Calculated properties

According to RPBE//rev-vdW-DF2, the reaction CO* → C* + O* on Al-terminated RuAl(100) precovered with 11.2 CO per nm² (1.07 nm² cell) (remark: an adsorbed state may be short-lived; the layer rearranges into a higher form than its reference, and a lower one may exist; the surface itself rearranges) has a reverse E_a relative to isolated adsorbed products of 1.58 eV. At the B2GP-PLYP-D3(BJ)//ωB97X-D3(BJ) level, the gas-phase ion-pair formation e⁻ + CoCp(CO)(NCMe) → Co(CO)(NCMe)⁺ + Cp⁻ + e⁻ (NCMe: acetonitrile) (remark: not checked against measurements; a ground state's spin is unsure) shows a thermodynamic threshold energy at 0 K of 7.35 eV. At the LAK on r2SCAN geometries level, an O atom (bonded to 1 In and 3 Zn; 2.82 Å from the defect) at two interstitial H from a split H2 (charge 0; as one H on metal and a hydroxyl; the metals nearest to either H are Zn at 1.7 Å, Zn at 1.7 Å, Zn at 2.3 Å, Zn at 2.4 Å and Zn at 2.6 Å) in a-In-Zn-O (cation ratio In:Zn = 1:5) (remark: such values missed their lab check; a learned potential made the glass) shows a C_Q(¹⁷O) of 1.46 MHz. According to r²SCAN, cleavage on the (110) plane of tetragonal TiAl intermetallic (P4/mmm, tetragonal) (L1_0 structure, cleaved between layers 1.41 Å apart into Al- and Ti-terminated surfaces) (remark: r2SCAN probably overstates the clean faces' magnetism) has a cohesive stress at a rigid separation of 0.15 Å of 10.7 GPa, a cohesive stress at a rigid separation of 0.3 Å of 17.4 GPa, a cohesive stress at a rigid separation of 0.45 Å of 20.7 GPa, a cohesive stress at a rigid separation of 0.6 Å of 23.0 GPa, a cohesive stress at a rigid separation of 0.75 Å of 23.7 GPa and a cohesive stress at a rigid separation of 0.8 Å of 23.6 GPa. According to HSE06, Y_Al-Zn_Al in alpha-Al2O3 (charge +2, spin 3/2, about C1 symmetry, nucleus: O with 3 Al at 1.87 to 2.01 Å, 4.75 Å from the atom with the most spin) (remark: the ground state is unsure) has a p-orbital spin population in the atom's PAW sphere of 0.563 electrons. At the ωB97X-D3(BJ) level, the vapor-phase ligand metathesis of B(CH2CH3)2(CH3) with Zn(C2H5)2 giving B(CH2CH3)3 and Zn(C2H5)(CH3) shows a distance between the newly bonded B and C atoms in the first product of 1.58 angstrom, a BO_Mayer(B–C) of the new bond in product 1 of 1.12, a Hirshfeld partial charge on the B atom of the first product of 0.19 e, a Zn–C internuclear separation for the new bond in the second-listed product of 1.94 angstrom, a Mayer bond order of the new Zn-C bond in the second product of 1.01 and a Hirshfeld charge on Zn in the second product of 0.48 e. At the r2SCAN+rVV10 level, a rearranged form of fluorinated hexagonal La2O3(0001), with F, after adsorbing 1.7 HF per nm² (in-plane supercell area: 1.20 nm2) (remark: a rebuilt layer, which a real surface needn't reach) shows an E_v of the slab's upper half relative to E_vac of -6.18 eV and a lowest unoccupied state in the upper half of the slab, referenced to the vacuum level of -1.16 eV. According to LDA on r2SCAN+rVV10 geometries, the short-circuited TaN(111)/Pca2_1-Hf0.5Zr0.5O2(001)/TaN(111) heterostructure with each electrode terminated by its Ta plane (8-cation-layer single-domain film, chemically ordered alloy, rock-salt TaN electrodes strained to match it, abrupt interfaces, polarization relative to cubic fluorite, N-enriched top interface (1/2 atom added per outermost cation), polarized toward the bottom electrode) (remark: not checked against measurements; an electrode reconstructed) has an electric field across the film thickness (negative when opposing the polarisation) of 4.0 MV/cm. At the r2SCAN+rVV10//rev-vdW-DF2 level, surface decomposition of AlCl2F* to AlCl2* + F* on the Al termination of NiAl(100) (remark: the same calculation in rev-vdW-DF2 missed its lab check) shows a transition-state energy relative to the adsorbed reactant of 0.61 eV and an apparent activation energy relative to the gas-phase reactant of -2.38 eV. At the r²SCAN level, GaN (P63mc) at a doping level of 2.7×10²¹ cm⁻³ (6.25% substitution of Ga by Ti) (neutral-dopant supercell, cell held at the pristine r2SCAN lattice, mirror-only site symmetry, spin-orbit coupling omitted) (remark: not checked against measurements; another form is close in energy, and other methods may prefer it; dopant states pin the Fermi level, so the carrier count is an estimate) shows a centroid of the second-lowest majority-spin Ti d band in the conduction band, measured from the valence band maximum of 4.54 eV, an onset of the second-lowest majority-spin Ti d-derived conduction-band level above the VBM of 4.04 eV, a top of the second-lowest majority-spin Ti d-derived conduction-band level, measured from the valence band maximum of 5.19 eV, an electron occupancy of the next-to-lowest majority-spin Ti d level lying in the conduction band of 0.0 % and a Ti character of the second-lowest majority-spin Ti d resonance in the conduction band of 56 %. According to a mean-field microkinetic model on RPBE//rev-vdW-DF2 (worse than guessing on published processes), [Cu(Me-amd)]2/O3 thermal ALD of Cu on Cu(111) (doses: 10 Pa for 2 s then 100 Pa for 10 s, with 5 s purges, Me-amd: N,N'-dimethylacetamidinate) (remark: this model missed its lab check; the growth of metal is probably false, as such processes give oxides; the precursor already loosens a ligand as it lands; the model has no sink for the precursor's carbon, so any that stays limits growth; saturation is unsure, as dense layers rebuild the surface; no growth of Cu, with solid CuO favoured; that may be false, as this functional puts deposition too far uphill) has a net per-cycle Cu growth at 100 °C of 0.00 atoms/nm² and a net per-cycle Cu growth at 200 °C of 0.00 atoms/nm². According to r²SCAN, an O atom (bonded to 2 Ga and 1 Zn; 3.40 Å from the defect) at interstitial H (charge -1; as H on metal; nearest metals Ga at 1.6 Å, Ga at 2.6 Å, Ga at 2.7 Å, Ga at 2.8 Å and Zn at 2.9 Å) in a-Ga-Zn-O (cation ratio Ga:Zn = 5:1) (remark: not checked against measurements; a learned potential made the glass; usually not the lowest form at this charge; without the cell's charged background, about 0.2 eV higher per unit of positive charge; with the core hole its sign may differ) has an initial-state O 1s core-level shift (CLS) from the mean O binding energy in the defect-free film of -0.03 eV and an initial-state ΔBE(O 1s) vs. the same atom without the defect of 0.23 eV.